polar orthorhombic (Pca2_1) ZrO₂, Mo on 12.5% of cation sites, compensating cation vacancies on 6.25% of cation sites, zero stress, one Zr₂₆Mo₄O₆₄ special quasirandom structure (SQS) / r²SCAN+rVV10 (remark: not checked against measurements; uncertain, as one strain is very soft) / K_VRH 151 GPa / Hill shear modulus, G_H 69 GPa
polar orthorhombic (Pca21) HfO2 with Mg on 6.25% of the cation sites and compensating vacancies on 3.12% of the O sites, stress-free, one quasi-random Hf30Mg2O62 cell / r²SCAN+rVV10 (remark: not checked against measurements) / K_VRH 218 GPa / Hill shear modulus, G_H 105 GPa
polar orthorhombic (Pca21) HfO2 with Sc on 6.25% of the cation sites and compensating vacancies on 1.56% of the O sites, stress-free, one quasi-random Hf30Sc2O63 cell / r²SCAN+rVV10 (remark: not checked against measurements) / K_VRH 224 GPa / Hill shear modulus, G_H 114 GPa
HfO₂ (polar orthorhombic, Pca2_1) with Sc on 6.25% of cation sites and O-site vacancies of which 1.56% of O sites are compensating and 1.56% uncompensated, zero stress, one Hf₃₀Sc₂O₆₂ special quasirandom structure (SQS) / PBEsol (remark: not checked against measurements) / K_VRH 213 GPa / Hill shear modulus, G_H 104 GPa
polar orthorhombic (Pca21) Hf0.5Zr0.5O2 with Y on 12.5% of the cation sites and Ta on 12.5% of the cation sites, stress-free, one quasi-random Hf12Zr12Y4Ta4O64 cell / r²SCAN+rVV10 (remark: not checked against measurements) / K_VRH 204 GPa / Hill shear modulus, G_H 108 GPa
polar orthorhombic (Pca21) HfO2 with Sn on 6.25% of the cation sites and uncompensated vacancies on 3.12% of the O sites, stress-free, one quasi-random Hf30Sn2O62 cell / LDA (remark: not checked against measurements) / K_VRH 206 GPa / Hill shear modulus, G_H 107 GPa
polar orthorhombic (Pca21) ZrO2 with Mg on 9.38% of the cation sites and compensating vacancies on 4.69% of the O sites, stress-free, one quasi-random Zr29Mg3O61 cell / r2SCAN (remark: not checked against measurements; a more distorted form of the stress-free polar phase is lower) / K_VRH 181 GPa / Hill shear modulus, G_H 83 GPa
Al,Ti-codoped polar orthorhombic (Pca2_1) HfO₂ with Al on 12.5% and Ti on 6.25% of the cation sites and compensating vacancies on 3.12% of the O sites, zero stress, one Hf₂₆Al₄Ti₂O₆₂ special quasirandom structure (SQS) / r2SCAN (remark: not checked against measurements; the polar phase is strongly distorted; uncertain, as one strain is very soft) / K_VRH 158 GPa / Hill shear modulus, G_H 68 GPa
polar orthorhombic (Pca21) HfO2 with Ta on 6.25% of the cation sites and N on 3.12% of the anion sites, stress-free, one quasi-random Hf30Ta2O62N2 cell / HSE06 (remark: not checked against measurements) / K_VRH 219 GPa / Hill shear modulus, G_H 119 GPa
polar orthorhombic (Pca21) HfO2 with Gd on 12.5% of the cation sites and Ta on 12.5% of the cation sites, stress-free, one quasi-random Hf24Gd4Ta4O64 cell / r2SCAN (remark: not checked against measurements) / K_VRH 194 GPa / Hill shear modulus, G_H 104 GPa
Ti-doped m-Hf₀.₅Zr₀.₅O₂ (P21/c), 25 cat% Ti, zero stress, one Hf₁₂Zr₁₂Ti₈O₆₄ special quasirandom structure (SQS) / r²SCAN+rVV10 (remark: not checked against measurements) / K_VRH 167 GPa / Hill shear modulus, G_H 88 GPa
polar orthorhombic ZrO₂ (space group 29) with cation-site Sm at 6.25% and compensating O vacancies on 1.56% of the O sublattice, zero stress, one Zr₃₀Sm₂O₆₃ special quasirandom structure (SQS) / LDA (remark: not checked against measurements) / K_VRH 215 GPa / Hill shear modulus, G_H 99 GPa
La,Al-codoped polar orthorhombic (Pca2_1) ZrO₂ with La on 6.25% and Al on 6.25% of the cation sites and compensating vacancies on 3.12% of the O sites, zero stress, one Zr₂₈La₂Al₂O₆₂ special quasirandom structure (SQS) / r2SCAN (remark: not checked against measurements; the polar phase is strongly distorted) / K_VRH 177 GPa / Hill shear modulus, G_H 73 GPa
ferroelectric orthorhombic phase of HfO₂ with 6.25% Ce on cation sites, the dopants filling neighbouring cation layers perpendicular to [010] one after another, no applied stress or strain, modeled with a Hf₃₀Ce₂O₆₄ cell / r²SCAN+rVV10 (remark: not checked against measurements) / K_VRH 224 GPa / Hill shear modulus, G_H 116 GPa
Al,Sc-codoped polar orthorhombic (Pca2_1) ZrO₂ with Al on 3.12% and Sc on 3.12% of the cation sites and compensating vacancies on 1.56% of the O sites, zero stress, one Zr₃₀AlScO₆₃ special quasirandom structure (SQS) / r2SCAN (remark: not checked against measurements) / K_VRH 194 GPa / Hill shear modulus, G_H 91 GPa
cation-codoped polar orthorhombic ZrO₂ containing Ba (6.25% of cation sites) and W (6.25% of cation sites), zero stress, one Zr₂₈Ba₂W₂O₆₄ special quasirandom structure (SQS) / HSE06 (remark: not checked against measurements; the polar phase is strongly distorted; uncertain, as one strain is very soft) / K_VRH 136 GPa / Hill shear modulus, G_H 62 GPa
polar orthorhombic (Pca21) ZrO2 with Al on 6.25% of the cation sites, compensating vacancies on 1.56% of the O sites and uncompensated vacancies on 1.56% of the O sites, stress-free, one quasi-random Zr30Al2O62 cell / LDA (remark: not checked against measurements; uncertain, as one strain is very soft) / K_VRH 215 GPa / Hill shear modulus, G_H 94 GPa
Ge-alloyed polar Pca2₁ ZrO₂ with Ge on 6.25% of cation sites, zero stress, one Zr₃₀Ge₂O₆₄ special quasirandom structure (SQS) / HSE06 (remark: not checked against measurements) / K_VRH 181 GPa / Hill shear modulus, G_H 86 GPa
polar orthorhombic (Pca21) HfO2 with Sm on 18.8% of the cation sites and compensating vacancies on 4.69% of the O sites, stress-free, one quasi-random Hf26Sm6O61 cell / HSE06 (remark: not checked against measurements; the polar phase is strongly distorted) / K_VRH 200 GPa / Hill shear modulus, G_H 89 GPa
polar orthorhombic HfO₂ (space group 29) with cation-site Nd at 6.25% and compensating O vacancies on 1.56% of the O sublattice, zero stress, one Hf₃₀Nd₂O₆₃ special quasirandom structure (SQS) / r²SCAN+rVV10 (remark: not checked against measurements) / K_VRH 212 GPa / Hill shear modulus, G_H 108 GPa
Ce-doped polar orthorhombic (Pca2_1) HfO₂ with Ce on 12.5% of cation sites, the dopants filling adjacent cation planes normal to the polar phase's c axis in turn, no applied stress or strain, modeled with a Hf₂₈Ce₄O₆₄ cell / r2SCAN (remark: not checked against measurements) / K_VRH 212 GPa / Hill shear modulus, G_H 106 GPa
tetragonal (P42/nmc) Hf₀.₅Zr₀.₅O₂ doped with 3.12 at.% Te (cation basis), zero stress, one Zr₁₆Hf₁₅TeO₆₄ special quasirandom structure (SQS) / r²SCAN+rVV10 (remark: not checked against measurements) / K_VRH 182 GPa / Hill shear modulus, G_H 66 GPa
polar orthorhombic HfO₂ (space group 29) with cation-site Yb at 12.5% and compensating O vacancies on 3.12% of the O sublattice, zero stress, one Hf₂₈Yb₄O₆₂ special quasirandom structure (SQS) / HSE06 (remark: not checked against measurements) / K_VRH 206 GPa / Hill shear modulus, G_H 95 GPa
tetragonal (P42/nmc) ZrO₂ co-doped with 3.12 at.% Sc and 3.12 at.% Ta (cation basis), zero stress, one Zr₃₀ScTaO₆₄ special quasirandom structure (SQS) / r²SCAN+rVV10 (remark: not checked against measurements) / K_VRH 193 GPa / Hill shear modulus, G_H 67 GPa
tetragonal (P42/nmc) phase of ZrO₂ with cation-site Ga on 6.25% of cation sites and anion-site F on 3.12% of anion sites, zero stress, one Zr₃₀Ga₂O₆₂F₂ special quasirandom structure (SQS) / r²SCAN+rVV10 (remark: not checked against measurements) / K_VRH 158 GPa / Hill shear modulus, G_H 62 GPa
polar orthorhombic (Pca21) Hf0.75Zr0.25O2 with Ba on 3.12% of the cation sites and compensating vacancies on 1.56% of the O sites, stress-free, one quasi-random Hf23Zr8BaO63 cell / HSE06 (remark: not checked against measurements) / K_VRH 201 GPa / Hill shear modulus, G_H 107 GPa
polar orthorhombic Hf₀.₂₅Zr₀.₇₅O₂ (space group 29) with cation-site Ba at 6.25% and compensating O vacancies on 3.12% of the O sublattice, zero stress, one Zr₂₃Hf₇Ba₂O₆₂ special quasirandom structure (SQS) / HSE06 (remark: not checked against measurements) / K_VRH 174 GPa / Hill shear modulus, G_H 91 GPa
cation-codoped polar orthorhombic Hf₀.₅Zr₀.₅O₂ containing Y (12.5% of cation sites) and Nb (12.5% of cation sites), zero stress, one Hf₁₂Zr₁₂Y₄Nb₄O₆₄ special quasirandom structure (SQS) / HSE06 (remark: not checked against measurements) / K_VRH 171 GPa / Hill shear modulus, G_H 98 GPa
polar orthorhombic (Pca2_1) Hf₀.₅Zr₀.₅O₂, W on 6.25% of cation sites, compensating cation vacancies on 3.12% of cation sites, zero stress, one Zr₁₅Hf₁₄W₂O₆₄ special quasirandom structure (SQS) / r²SCAN+rVV10 (remark: not checked against measurements) / K_VRH 186 GPa / Hill shear modulus, G_H 102 GPa
P21/c monoclinic phase of ZrO₂ with Pb dopants at 6.25% of cation sites and charge-neutralizing O vacancies at 3.12% of sites, zero stress, one Zr₃₀Pb₂O₆₂ special quasirandom structure (SQS) / r²SCAN+rVV10 (remark: not checked against measurements) / K_VRH 176 GPa / Hill shear modulus, G_H 78 GPa
cation-codoped polar orthorhombic ZrO₂ containing Sc (12.5% of cation sites) and Ta (12.5% of cation sites), zero stress, one Zr₂₄Sc₄Ta₄O₆₄ special quasirandom structure (SQS) / HSE06 (remark: not checked against measurements) / K_VRH 192 GPa / Hill shear modulus, G_H 106 GPa
cation-codoped polar orthorhombic Hf₀.₅Zr₀.₅O₂ containing In (6.25% of cation sites) and Ta (6.25% of cation sites), zero stress, one Hf₁₄Zr₁₄In₂Ta₂O₆₄ special quasirandom structure (SQS) / HSE06 (remark: not checked against measurements) / K_VRH 203 GPa / Hill shear modulus, G_H 109 GPa